First-principles data

crystal	space group	case	method	remark	result
baddeleyite-type HfO$_2$	-	defect pair of barium substituting for hafnium and niobium substituting for hafnium, defect charge 0, electron spin 1/2, point symmetry ~C1	DFT-HSE06	this charge is never the stable one	spin population summed over all Ba atoms 0.02 electrons; spin population summed over all Hf atoms -0.03 electrons; spin population summed over all Nb atoms 0.00 electrons; spin population summed over all O atoms 1.01 electrons
defect complex of N_O and H near the interface of amorphous Al$_2$O$_3$ on amorphous InGaZnO$_4$	-	2.7 Å from interface 2 on the amorphous InGaZnO$_4$ side	DFT-r2SCAN	one site in one model; the defect moves or rebonds away from this site; an unsure charge correction; includes a wider rearrangement of the stack; not checked against measurements	binding energy of H relative to a free H atom (positive if bound), charge state +4 before and after binding 2.90 eV
zircon (ZrSiO$_4$)	-	nickel substituting for silicon	DFT-r2SCAN	-	Q$_{Bader}$(Ni), q = -1 1.52 e; Q$_{Bader}$(Ni), q = -2 1.27 e; Q$_{Bader}$(Ni), q = -3 0.90 e
the reaction HCHO* → CH2* + O* on Ru(0001) precovered with 5.9 C2H5 per nm²	-	1.02 nm² cell	harmonic transition-state theory on r²SCAN+rVV10//rev-vdW-DF2	the same calculation in rev-vdW-DF2 missed its lab check on clean surfaces' barriers; the layer rearranges into a higher form than its reference, and a lower one may exist	log10 of the reverse rate constant in s⁻¹ at 300 °C, per site at unit coverages -6.4
bare Cu(100)	-	recoil ejection of Cu from the surface, kick 25° from the outward normal at a random open azimuth to the Cu atom, which has 8 Cu-Cu bonds to the surface and is outermost, 1.01 nm² cell at 0 K	PBEsol on r²SCAN geometries	the same calculation in r2SCAN missed its lab check on differences between elements' cohesive energies	single-point removal energy of neutral Cu with no geometry optimization 4.76 eV
amorphous In-Ga-Zn-O (In:Ga:Zn = 1:1:4)	-	Zn atom (bonded to 5 O; 3.94 Å from the defect) at an O vacancy (charge 0; the missing O was bonded to 1 Ga and 2 Zn; nearest metals Ga at 1.5 Å, Zn at 1.7 Å, Zn at 2.2 Å, Zn at 3.1 Å and Zn at 3.2 Å)	LAK on r²SCAN geometries	such values missed their lab check; a learned potential made the glass	C_Q (e²qQ/h) of ⁶⁷Zn -28.3 MHz
hydroxylated rutile SnO2(110), with 4.7 terminal OH and 4.7 bridging OH per nm²	-	reaction OH* + tBuOH → OtBu* + H2O (surface group's replacement), 1.29 nm² cell	ωB97M-V//r²SCAN+rVV10	not checked against measurements; sensitive to the slab's thickness	ΔE$_{rxn}$ from the separated reactants to the separated products 0.05 eV
amorphous In-Ga-Zn oxide (In:Ga:Zn = 10:1:1)	-	O atom (bonded to 4 In at 2.13 to 2.39 Å), defect-free, quenched sample 6	LAK on r²SCAN geometries	such values missed their lab check; a learned potential made the glass	C_Q(¹⁷O) 1.85 MHz
hydroxylated wz-ZnO(10$\bar{1}$0) surface bearing 3.0 terminal and 3.0 bridging OH plus 3.0 H$_2$O per nm²	-	reaction O-H* + WF6 → O-WF5* + HF (first ligand exchange), surface cell area 1.34 nm²	r²SCAN+rVV10	not checked against measurements; other bonds change too	binding energy before reaction (negative if bound) -1.87 eV; ΔE$_{rxn}$ from the separated reactants to the separated products -0.63 eV; reaction energy ΔE, separated reactants → adsorbed products (before desorption) -1.36 eV; desorption energy E$_{des}$ (gaseous product) 0.73 eV
gaseous YCl2(NiPr2)	-	name: dichloro(diisopropylamido)yttrium	binary-encounter-Bethe (BEB) theory on G0W0 levels//ωB97X-D3(BJ)	not checked against measurements	10 eV total electron ionisation (EI) cross-section 0.310 Å²; 12 eV total electron ionisation (EI) cross-section 1.36 Å²; 15 eV total electron ionisation (EI) cross-section 5.02 Å²; 20 eV total electron ionisation (EI) cross-section 12.1 Å²; 30 eV total electron ionisation (EI) cross-section 21.9 Å²; 50 eV total electron ionisation (EI) cross-section 29.7 Å²
a-Ga-Zn-O (cation ratio Ga:Zn = 5:1)	-	Ga atom (neighbours O at 1.83, 1.83 and 1.88 Å; H at 1.62 and 2.17 Å; nearest metal Ga at 3.05 Å; 1.62 Å from the defect) at an O vacancy holding two H (charge 0; as two H on metals; the missing O was bonded to 3 Ga; nearest metals Ga at 1.7 Å, Ga at 1.9 Å, Ga at 2.3 Å, Ga at 3.3 Å and Ga at 3.4 Å)	HSE06 ΔSCF on r²SCAN geometries	not checked against measurements; a learned potential made the glass	ΔE$_B$(Ga 2p) with respect to the pristine-film Ga average 0.25 eV
activated complex in the gas-phase protolytic reaction between B(CH$_3$)$_3$ and PH$_3$ that yields CH$_3$B(CH$_3$)PH$_2$ and CH$_4$	-	singlet reaction channel	ωB97X-D3(BJ)	-	absolute frequency of the imaginary mode 1007 cm^-1; B···H separation in the additional bonding contact between the reactants 1.30 angstrom; Mayer bond order of the additional B–H bond between the two reactants 0.28; Σq_Hirshfeld (atoms of reactant 1) -0.10 e
aqueous cleavage of the Si-Si bond of SiH(OH)-Si on an edge of a ten-atom cage cut from silicon and capped with H, as on a (100) face (a cluster model of silicon) by acid hydrolysis with H3O⁺	-	3 extra explicit H2O, [etchant] = 1 M, direct route, no adduct	r²SCAN-D4/SMD//B3LYP-D4	this method missed its lab check; probably too high, as the hydronium must stay beside the bond	Gibbs free energy of the reactant complex relative to the separated reactants at 25 °C 25.1 kJ/mol; Gibbs energy of activation Δ‡G at 25 °C for step 1 (silicon–oxygen bond formation, silicon–silicon bond cleavage and hydrogen transfer) referenced to the separated reactants 133.0 kJ/mol; G$_{rel}$ of the intermediate after bond scission and attachment of a new group to the center (25 °C, reference: separated reactants) 119.8 kJ/mol; Gibbs free energy of the product complex relative to the separated reactants at 25 °C -25.1 kJ/mol
diamond-cubic Ge	-	defect pair of a silicon substitutional and an oxygen interstitial, at the measured lattice, charge 0, Cs symmetry, local vibrational mode: the highest of 4, shared by the defect's O and Si	RPBE	-	ω$_{harm}$ (64-site cell, 1 k-point) 957 cm^-1
combined attack of H$_3$PO$_4$ and H$_3$O⁺ on a Si(OH)$_3$-OSiH$_3$ cluster representing SiO$_2$ with Si–O bond rupture in aqueous medium	-	associative route in 1 M pre-associated etchant with 3 extra explicit solvent waters	PBE0-D3(BJ)/SMD//B3LYP-D4	this method missed its lab check; the change with temperature is unreliable; a lower path may exist	common logarithm of the transition-state theory (TST) rate per bond per second with 1 molar pre-associated etchant at 80 °C -0.1; common logarithm of the transition-state theory (TST) rate per bond per second with 1 molar pre-associated etchant at 160 °C 0.2
beta-Si$_3$N$_4$	P6$_3$/m	defect pair of boron substituting for silicon and a nitrogen-site vacancy, 3-coordinate N site, mean N–Si bond length 1.73 Å, spin-only moments 0 μB (charge +2) and 1 μB (charge +1)	DFT-HSE06	one charge is never the lowest (negative U); such values missed their lab check	free-to-bound emission linewidth at 0 K (electron capture in charge state +2) 0.59 eV